Calculated properties

a shorted capacitor of tetragonal (P4mm) PbTiO3 (001) between Pt(001) electrodes (17 cation planes thick, ending in TiO2, fcc Pt strained to fit the film, abrupt single-domain model, with Hf in place of all the outermost cations at its top interface) was studied in LDA on r2SCAN+rVV10 geometries (remark: not checked against measurements), where its up-polarity energy with respect to down polarity equals -0.72 J/m².
Within PBEsol with a finer k-mesh on r2SCAN+rVV10 geometries, a wurtzite Al<sub>0.67</sub>Sc<sub>0.33</sub>N(0001) thin-film capacitor with its top and bottom Pt(111) electrodes shorted together (8 cation planes thick, ordered alloy with zigzag chains of the rarer cation, fcc Pt strained to fit the film, abrupt single-domain model, with 1/3 H added for each outermost cation at its top interface) (remark: not checked against measurements) is found to have an up-polarity energy with respect to down polarity of 0.19 J/m².
a metal–ferroelectric–metal stack (P4mm PbTiO<sub>3</sub> (001) film, TiN (001) electrodes, short-circuited) (16 cation planes thick, ending in TiO2 below and PbO above, rock-salt TiN strained to fit the film, abrupt single-domain model) was studied in RPBE on r2SCAN+rVV10 geometries (remark: not checked against measurements; the electrode is strained by up to 8.1%), where its up-polarity energy with respect to down polarity equals 1.22 J/m².
the short-circuited TiN(111)/wz-Al<sub>0.67</sub>Sc<sub>0.33</sub>N(0001)/TiN(111) heterostructure with each electrode terminated by its Ti plane (8 cation planes thick, ordered alloy with zigzag chains of the rarer cation, rock-salt TiN strained to fit the film, abrupt single-domain model, with 1/3 N removed for each outermost cation at its top interface) was studied in LDA on r2SCAN+rVV10 geometries (remark: not checked against measurements; the electrode is strained by up to 5.6%), where its up-polarity energy with respect to down polarity equals -0.06 J/m².
a short-circuited thin-film capacitor of (001)-oriented P4mm BaTiO<sub>3</sub> contacted by the RuO<sub>2</sub> planes of two SrRuO<sub>3</sub>(001) electrodes (17 cation planes thick, ending in BaO, cubic perovskite SrRuO3 strained to fit the film, abrupt single-domain model, with Ca in place of all the outermost cations at its top interface) was studied in r2SCAN+rVV10 (remark: not checked against measurements), where its up-polarity energy with respect to down polarity equals -0.01 J/m² and its top-electrode bias that makes the up and down polarization states degenerate, to first order equals 0.02 V.
Within PBEsol with a finer k-mesh on r2SCAN+rVV10 geometries, a shorted capacitor of wurtzite Al0.67Sc0.33N (0001) between Al(111) electrodes (8 cation planes thick, ordered alloy with zigzag chains of the rarer cation, fcc Al strained to fit the film, abrupt single-domain model, with 1/3 N added for each outermost cation at its top interface) (remark: not checked against measurements; an electrode reconstructed) is found to have an up-polarity energy with respect to down polarity of 0.02 J/m².
a shorted metal-ferroelectric-metal structure of Pca2_1 Hf<sub>0.5</sub>Zr<sub>0.5</sub>O<sub>2</sub>(111) with Ru(0001) as top and bottom electrodes (6 cation planes thick, ordered alloy, hcp Ru strained to fit the film, abrupt single-domain model, polarization counted from cubic fluorite, with 1/2 F added for each outermost cation at its top interface) was studied in PBEsol with a finer k-mesh on r2SCAN+rVV10 geometries (remark: not checked against measurements), where its up-polarity energy with respect to down polarity equals -0.31 J/m².
a shorted capacitor of tetragonal (P4mm) PbTiO3 (001) between Ir-ended IrAl(001) electrodes (16 cation planes thick, ending in TiO2 below and PbO above, CsCl-type IrAl strained to fit the film, abrupt single-domain model) was studied in LDA on r2SCAN+rVV10 geometries (remark: not checked against measurements; the electrode is strained by up to 8.3%), where its up-polarity energy with respect to down polarity equals -0.20 J/m².
Within spin-polarized r2SCAN+rVV10 on geometries relaxed without spin, a shorted capacitor of wurtzite Al0.67Sc0.33N (0001) on Pt(111) and under Al(111) (8 cation planes thick, ordered alloy with zigzag chains of the rarer cation, fcc Pt and fcc Al strained to fit the film, abrupt single-domain model) (remark: not checked against measurements; an electrode reconstructed) is found to have an up-polarity energy with respect to down polarity of 2.14 J/m².
a shorted capacitor of polar (Pca21) Hf0.5Zr0.5O2 (001) between Ti-ended TiN(111) electrodes (8 cation planes thick, ordered alloy, rock-salt TiN strained to fit the film, abrupt single-domain model, polarization counted from cubic fluorite, with 1/2 O added for each outermost cation at its top interface) was studied in spin-polarized r2SCAN+rVV10 on geometries relaxed without spin (remark: not checked against measurements), where its up-polarity energy with respect to down polarity equals 0.17 J/m².
FE PbTiO<sub>3</sub> (tetragonal, P4mm, (001) orientation) between the Rh-terminated faces of two RhAl(001) electrodes shorted together (16 cation planes thick, ending in TiO2 below and PbO above, CsCl-type RhAl strained to fit the film, abrupt single-domain model) was studied in r2SCAN+rVV10 (remark: not checked against measurements; the electrode is strained by up to 7.8%), where its up-polarity energy with respect to down polarity equals -0.74 J/m².
Within PBEsol with a finer k-mesh on r2SCAN+rVV10 geometries, a shorted capacitor of polar (Pca21) Hf0.5Zr0.5O2 (001) on Ti-ended TiN(111) and under W(110) (8 cation planes thick, ordered alloy, rock-salt TiN and bcc W strained to fit the film, abrupt single-domain model, polarization counted from cubic fluorite) (remark: not checked against measurements) is found to have an up-polarity energy with respect to down polarity of -0.67 J/m².
a shorted capacitor of polar (Pca21) Hf0.5Zr0.5O2 (001) between W(110) electrodes (8 cation planes thick, ordered alloy, bcc W strained to fit the film, abrupt single-domain model, polarization counted from cubic fluorite, with 1/2 O removed and 1/2 N added for each outermost cation at its top interface) was studied in PBEsol with a finer k-mesh on r2SCAN+rVV10 geometries (remark: not checked against measurements), where its up-polarity energy with respect to down polarity equals 0.04 J/m².
Within PBEsol with a finer k-mesh on r2SCAN+rVV10 geometries, ferroelectric t-KNbO<sub>3</sub>(001) (P4mm) between (001)-oriented aluminum plates with no voltage across them (16 cation planes thick, ending in NbO2 below and KO above, fcc Al strained to fit the film, abrupt single-domain model) (remark: not checked against measurements; an electrode reconstructed) is found to have an up-polarity energy with respect to down polarity of -0.02 J/m².
a Pca2_1 Hf<sub>0.5</sub>Zr<sub>0.5</sub>O<sub>2</sub>(001) ferroelectric capacitor with Si-terminated CoSi<sub>2</sub>(001) electrodes under short-circuit boundary conditions (8 cation planes thick, ordered alloy, fluorite-type CoSi2 strained to fit the film, abrupt single-domain model, polarization counted from cubic fluorite, with 1 O removed for each outermost cation at its top interface) was studied in PBEsol with a finer k-mesh on r2SCAN+rVV10 geometries (remark: not checked against measurements; the electrode is strained by up to 5.1%), where its up-polarity energy with respect to down polarity equals 0.85 J/m².